Calculations on V substituting for Al at the (111) coherent twin boundary in Al (aluminum) (Fm-3m) with r2SCAN (remark: this method missed its lab check; the reference site may not be converged) yield a change in the fault energy per 1% of sites (estimated for a dilute random solution) of 6.8 mJ/m².
Calculations on substitutional Re on the Ru site at the (111) intrinsic stacking fault in Ru (ruthenium) (Fm-3m) with r2SCAN (VASP) (remark: this method missed its lab check) yield a change in the fault energy per 1% of sites (estimated for a dilute random solution) of -4.0 mJ/m².